Simulation summary

Calculations on a C atom (in C2HF3O2; bonded to 3 F and C) of reacted CF3COOH (turned into C3H4F3O2 (with CH3 from the slab, on Si)) on α-cristobalite SiO2(101) with 2.4 OSiMe3 and 2.4 OH per nm² (coverage 0.61 per nm²) with HSE06 ΔSCF on r²SCAN+rVV10 geometries (remark: not checked against measurements; one of several forms of this termination; other products may be lower) yield a core-level C 1s binding-energy shift (relative to C bonded to 3 F and C in gaseous CF3COOH) of -2.04 eV.